Calculated properties

Crystal; System; Method; Remark; Result
a shorted capacitor of tetragonal (P42/nmc) HfO2 (100) between W(110) electrodes; 8 cation planes thick, clamped to the polar phase's lattice, pseudocubic indices, fourfold axis in the plane along the polar phase's long axis, bcc W strained to fit the film, abrupt single-domain model; PBEsol on r²SCAN+rVV10 geometries; not checked against measurements; "E − E_polar for the same capacitor stack 79 meV per formula unit; part of the energy relative to the polar capacitor that comes from the two interfaces and the field -0.03 J/m²"
P42/nmc-phase Hf₀.₅Zr₀.₅O₂(100) slab between two Si-terminated CoSi₂(001) contacts held at the same potential; 8 cation planes thick, ordered alloy, clamped to the polar phase's lattice, pseudocubic indices, fourfold axis in the plane along the polar phase's long axis, fluorite-type CoSi2 strained to fit the film, abrupt single-domain model; LDA on r²SCAN+rVV10 geometries; "not checked against measurements; the electrode is strained by up to 5.1%; the film didn't stay uniform, so its phase and any polarization are only the starting ones"; E − E_polar for the same capacitor stack 43 meV per formula unit
a shorted capacitor of monoclinic (P21/c) Hf0.5Zr0.5O2 (001) between W(110) electrodes; 8 cation planes thick, ordered alloy, clamped to the polar phase's lattice, twofold axis a along the polar phase's long axis, bcc W strained to fit the film, abrupt single-domain model; PBEsol on r²SCAN+rVV10 geometries; not checked against measurements; "E − E_polar for the same capacitor stack -10 meV per formula unit; part of the energy relative to the polar capacitor that comes from the two interfaces and the field 0.38 J/m²"
short-circuited Ru(0001)/ZrO₂(001)/Ru(0001) capacitor with a monoclinic (P21/c) film; 8 cation planes thick, clamped to the polar phase's lattice, twofold axis a along the polar phase's long axis, hcp Ru strained to fit the film, abrupt single-domain model; PBEsol on r²SCAN+rVV10 geometries; "not checked against measurements; the electrode is strained by up to 5.5%"; "E − E_polar for the same capacitor stack -42 meV per formula unit; part of the energy relative to the polar capacitor that comes from the two interfaces and the field 0.04 J/m²"